We ran DFT-LDA on a neutral In vacancy (site 1 of 3) in rhombohedral ordered Sc₀.₄In₀.₆N [R3m, No. 160] (pure-element reservoirs, 30-atom supercell) (remark: doubtful: it includes the strain energy of another functional's geometry) and found that its E_f is 6.77 eV.
We ran vdW-DF-cx on neutral antisite Ge on the Pd sublattice in trigonal Ca3 Ga3 Ge2 Pd1 [P31m, No. 157] (pure-element reservoirs, 54-atom supercell) (remark: doubtful: it includes the strain energy of another functional's geometry) and found that its E_f is 0.69 eV.
We ran HSE on neutral antisite As on the P sublattice (site 3 of 5) in monoclinic ordered In₀.₁₂₅Ga₀.₈₇₅P₀.₆₂₅As₀.₃₇₅ [Pm, No. 6] (pure-element reservoirs, 32-atom supercell) (remark: doubtful: it includes the strain energy of another functional's geometry) and found that its E_f is 0.05 eV.
We ran PET-OMat-S (machine-learned potential) on a neutral Cu vacancy in orthorhombic Cu1 Fe2 Ge2 [Pmma, No. 51] (pure-element reservoirs, 30-atom supercell) and found that its E_f is 0.45 eV.
When a neutral P vacancy in tetragonal B4 Ga1 P4 Sb1 [I-4, No. 82] (pure-element reservoirs, 30-atom supercell) is calculated with r2SCAN+D4 (remark: doubtful: it includes the strain energy of another functional's geometry), the E_f is 4.75 eV.
We ran r2SCAN+D3(BJ) on a neutral Cd vacancy (site 3 of 4) in MgCd4S3Se2 [P1] (30-atom cell, from the pure elements) (remark: doubtful: it includes the strain energy of another functional's geometry) and found that its E_f is 4.33 eV.
When a neutral Ti vacancy (13-fold site) in triclinic Mo1 Ti5 [P-1, No. 2] (molybdenum-rich, 36 atoms/cell) is calculated with GGA-PBEsol, the E_f is 2.48 eV.
When a neutral Sc vacancy in YScGa2N4 [P2/m] (32-atom cell, from the pure elements) is calculated with DFT-LDA (remark: doubtful: it includes the strain energy of another functional's geometry), the E_f is 8.65 eV.